BEEF-vdW gives MnFeSn (space group Pnma) a density of electronic states g(E) within roughly 0.4 eV on either side of the Fermi level of 0.779 states/eV per atom, a spin polarization near E_F of -39.85 % and a largest atomic spin magnetic moment of 3.291 μB.

DFT (r2SCAN) predicts that Hf4NiAs (space group P4/mcc) has a density of electronic states g(E) within roughly 0.4 eV on either side of the Fermi level of 0.779 states/eV per atom.

DFT (PBEsol) predicts that BaCrV2O8 (space group P-3m1) (on the lattice of BaMoV2O8) has a density of electronic states g(E) within roughly 0.4 eV on either side of the Fermi level of 0.278 states/eV per atom, a spin polarization near E_F of 99.95 % and a largest atomic spin magnetic moment of 1.782 μB.

OFR2 predicts that TiOF (titanium(III) oxyfluoride) (space group P41212) has a density of electronic states g(E) within roughly 0.4 eV on either side of the Fermi level of 0.530 states/eV per atom, a spin polarization near E_F of 92.34 % and a largest atomic spin magnetic moment of 0.909 μB.

HSE03 predicts that HoPo (holmium polonide) (space group I4/mmm) (+1% biaxial strain in the (001) plane) (remark: doubtful: the cells may be in different spin or electronic states, so their differences needn't come from the stated change) has a density of electronic states g(E) within roughly 0.4 eV on either side of the Fermi level of 1.044 states/eV per atom and a largest atomic spin magnetic moment of 3.101 μB.

hybrid DFT (HSE06) predicts that MgCdScN (space group P2/m) has a density of electronic states g(E) within roughly 0.4 eV on either side of the Fermi level of 0.365 states/eV per atom.

r2SCAN+D3(BJ) gives MoSeTe (space group P1) a density of electronic states g(E) within roughly 0.4 eV on either side of the Fermi level of 0.267 states/eV per atom.

DFT (LDA) predicts that RhFeBi2O8 (space group Cmmm) has a density of electronic states g(E) within roughly 0.4 eV on either side of the Fermi level of 0.531 states/eV per atom, a spin polarization near E_F of -6.75 % and a largest atomic spin magnetic moment of 3.419 μB.